Cs4Na4PoTe3 (I4mm) by vdW-DF-C09 → ΔHf -1.15 eV atom⁻¹
La2AlSn (Amm2) by MS0 → ΔHf -0.69 eV atom⁻¹
Ge5Si3C2 (R3m) by DFT (LDA) (remark: doubtful: it includes the strain energy of another functional's geometry) → ΔHf 0.46 eV atom⁻¹
B6Si (R-3m) by DFT (r2SCAN) → ΔHf 0.04 eV atom⁻¹; vs experimental value: B6Si (phase not stated): formation enthalpy -117 kJ/mol, or -0.173 eV/atom
Sn3TeSe8 (R-3m) by HSE06+D3(BJ) → ΔHf -0.31 eV atom⁻¹
MgLuYAl (F-43m) by hybrid DFT (HSE06) → ΔHf -0.33 eV atom⁻¹
PtCu2Al (F-43m) by LAK → ΔHf -0.49 eV atom⁻¹
Ta3Ge5As (C2) by hybrid DFT (HSE06) → ΔHf -0.27 eV atom⁻¹